## MgZnSe2 (R3m, No. 160), -2.4% biaxial strain in the (0001) plane
evGW0@r2SCAN results
calculated smallest direct gap: 3.406 eV

## Ir8CoRu (P4/m, No. 83)
DFT-PBEsol results
longitudinal speed of sound in a polycrystal: 5.743 km/s
transverse speed of sound in a polycrystal: 3.353 km/s
elastic Debye temperature: 463.6 K

## Rb2AgRhH6 (P-3m1, No. 164)
DFT-r2SCAN results
formation energy: -0.30 eV/atom

## Bi3AsO4F4 (P1, No. 1)
r2SCAN+D3(BJ) results
formation energy: -1.83 eV/atom